Compound	System	Theory	Remark	Harmonic vibrational wavenumber ν̃ [1/cm]
Q³ α-cristobalite SiO2(101) surface (4.9 SiOH nm⁻²)	band of the Hf-N stretch of NH2 bonded to Hf (mixed with the rock of NH2 bonded to Hf; one mode per cell) at the reacting site after the step O-HfI3* + NH3 → O-HfI2(NH2)* + HI (earlier: HfI4 binds at O-H and loses I as HI), 1.6 nm² per periodic cell	rev-vdW-DF2	such values missed their lab check in r2SCAN+rVV10; the product may have lower forms	581